According to PBEsol, a (010)-oriented surface of CoSi (P2_1/c) (d_slab = 8.7 Å) has a density of states within about 0.2 eV of the Fermi level of 0.556 states/eV per atom. At the PBEsol level, MnAl3 (I4/mmm) shows a lattice constant a of 3.748 Å and a lattice constant c of 7.838 Å. According to HSE06, a germanium substitutional on gallium in Ga3VO7 (R3m) (1/9 substitution) (remark: doubtful) has a calculated widest gap near the Fermi level of 2.573 eV. At the PBEsol level, a slab cut parallel to the (001) plane of LaAu (about 9 Å thick, with copper in place of the outermost gold) shows a mean distance to the nearest neighbour of 2.864 Å, a height between the outermost atoms of 7.240 Å and a distance from a replaced site to the nearest atom of the rest of the film of 2.740 Å. At the r2SCAN level, the (001) surface of ScNbP (Pnma) (12.3 Å film) shows a work function of 3.54 eV. At the GAM level, O substituting for C (site 4 of 5) in W2Mo2CrC5 (Amm2) (1 in 25) (remark: doubtful: it includes the strain energy of another functional's geometry) shows a substitution energy of -1.59 eV. At the MACE-MPA-0 (machine-learned potential) level, SrScAs (I4/mmm) shows a formation energy of -0.91 eV per atom. According to HSEsol+SOC, a slab cut parallel to the (10-10) plane of AuGa (about 10 Å thick, with silicon in place of the outermost gallium) has a work function of 4.82 eV.